Calculated properties

F_O in low-density a-InGaZnO4 (5.24 g/cm³), O site, original bond lengths 1.87 Å (Ga), 2.11 Å (In), 2.15 Å (In) by DD-PBE0 (remark: a learned potential made the glass; not checked against measurements; one site in one model; it settled at another place or with other bonds) -> Fermi level, counted upwards from the conduction band minimum, at which the ion takes two electrons and parts into a neutral O vacancy and a distant ion (charge +1) -0.35 eV